α-cristobalite SiO2(101) with 4.9 single silanols per nm², band of the O-H stretch of weakly hydrogen-bonded OH bonded to Si (the highest in wavenumber of 3 such; one mode per cell) at the reacting site after the step O-H* + HfCp2Cl2 → O-Hf(C5H5)2Cl* + HCl, 1.6 nm² cell; DFT-PBEsol (remark: the product may have lower forms); mean bond distance of the stretching bonds: 0.975 Å